Computed values

gaseous CClBr3, name: tribromochloromethane | G0W0@ωB97X-D3(BJ)//ωB97X-D3(BJ) (remark: not checked against measurements) | ionisation energy of occupied level 8, counted from the highest, degenerate levels grouped: 25.1 eV | ionisation energy of occupied level 9, counted from the highest, degenerate levels grouped: 25.7 eV | ionisation energy of occupied level 10, counted from the highest, degenerate levels grouped: 28.5 eV
cubic OsAl (space group Pm-3m), He at a vacancy trap on the Al sublattice | DFT-r2SCAN (remark: not checked against measurements; the lone vacancy reconstructs, with one Os atom moved from its own site to a site of Al) | log₁₀ cv for 50% He trapping at 100 °C (cv in vacancies per host atom): -43.7 | log₁₀ cv for 50% He trapping at 400 °C (cv in vacancies per host atom): -24.2 | log₁₀ cv for 50% He trapping at 800 °C (cv in vacancies per host atom): -15.1
trigonal ditantalum nitride (space group P-31m), B interstitial, competing low-energy geometry, B_N plus the kicked-out N in an off-lattice position, B coordination: 6 Ta + 1 N, d(B–nearest ideal N site) = 0.13 Å | DFT-r2SCAN | ħω_min of the three B normal modes (frozen host): 90 meV | energy quantum of the second-highest of the three localised boron vibrations with the host held fixed: 90 meV | highest of the three localised-mode energies of boron (frozen host): 95 meV
RuAl (space group Pm-3m), Re migration by the vacancy mechanism, starting from Re on Ru's site and a vacancy of Ru, whose lowest pair has Re moved to Al's site | PBEsol on r²SCAN geometries (remark: the same calculation in r2SCAN missed its lab check; an upper bound) | Q at fixed vacancy concentration: 2.29 eV
bare Ge(100) in the p(2×2) buckled-dimer reconstruction, Cl atom (bonded to B, and to Ge of the surface) of intact adsorbed BCl3, adsorbate coverage of 0.78 per nm² | PBEsol ΔSCF on r²SCAN+rVV10 geometries (remark: its lab check passed, but had no case like this; partly dissociated, with a bond stretched by over 18%; at best metastable, as a reacted form is lower) | Cl 2p3/2 binding energy (referenced to the vacuum level of the adsorbate-free surface, calibrated to one measured line): 203.55 eV
AlI3 on Al-terminated Ni2Al3(10-11) | optB88-vdW//rev-vdW-DF2 (remark: the same calculation in rev-vdW-DF2 missed its lab check; some starts fell apart, so it may be short-lived) | E_ads (negative if bound): -3.01 eV | ΔEf (vs. Al(s), HI(g), H2(g)): -5.97 eV
a free-standing (001) film of 6 cation layers cut from polar orthorhombic (Pca21) ZrO2, polar axis c, 1×2 cell, with 2 × (OH⁻ added on the positive face and H⁺ added on the negative face), doped with 1 Al for Zr and 1 F for O per 53 Å² cell, dopants in the outermost cation layer at the polarization's negative face | r²SCAN+rVV10 (remark: not checked against measurements) | average effective coordination number of Al: 4.7 | mean Al–ligand bond length: 1.871 Å | average Bader effective charge of Al: 2.50 e | ⟨N_cat⟩ of F: 1 | mean F–ligand bond length: 1.950 Å | average Bader effective charge of F: -0.73 e
polar orthorhombic (Pca21) ZrO2 with Ca on 3.12% of the cation sites and Nb on 6.25% of the cation sites, stress-free, one quasi-random Zr29Nb2CaO64 cell, lowest unconstrained path found for polarization reversal in 32 formula units | r²SCAN+rVV10 | volume per cation site at the transition state: 34.00 Å^3 | calculated band gap Eg (at the transition state): 3.69 eV
Si(110), with one F on each top Si atom, etch step (*Si)(*SiF)SiF2 + H2O(g) → (*Si)SiF2(OH) + *SiHF (H2O breaking the Si-Si chain bond; once the site has reacted with 1 F2), 1.25 nm² cell | HSE06-D3(BJ)//r²SCAN+rVV10 (remark: not checked against measurements) | energy of adsorption before reaction (negative = favourable): -0.42 eV | product energy minus the sum of the isolated reactant energies: -0.70 eV | reaction energy from separated reactants to product at the most favorable site found: -0.79 eV
Al diffusion along the Σ5 (001) twist grain boundary in bcc Mo | DFT-r2SCAN (remark: this method missed its lab check) | migration energy of the Al–vacancy pair on Mo sites along [310]: 1.18 eV | migration energy of the Al–vacancy pair on Mo sites along [-130]: 1.18 eV | Em of the Al interstitial/interstitialcy along [310]: 1.56 eV | Em of the Al interstitial/interstitialcy along [-130]: 1.56 eV
bare Ru(0001) surface, ordered monolayer of the phosphonic acid C18H39O3P (R-PO(OH)2 → RPO3* + H2, R = octadecyl), packing density 4.54 molecules/nm², 2 per supercell | rev-vdW-DF2 (remark: this kind of calculation missed its lab check; such tilts were far too large) | tail tilt ⟨θ⟩ from the surface normal: 40 degrees
a free-standing (110) film of 12 cation layers cut from rock salt (Fm-3m) GaN, bare | r²SCAN+rVV10 (remark: not checked against measurements; the film's outer layers changed phase; it may have no barrier to the lower form; only metastable) | excess stress per surface in the direction of the 2.98 Å cell edge (positive values tensile): -14.85 N/m | surface excess stress per side of the slab, at right angles to the 2.98 Å cell axis (negative if compressive): -8.43 N/m | magnitude of the shear component of the excess stress per face along the 2.98 Å axis: 2.13 N/m